Computed values

| Formula | Symmetry | Functional | Bulk modulus [GPa] |
|---|---|---|---|
| orthorhombic Cu₂HgPbSe₂Te₂ | No. 42 | PBEsol | 53 |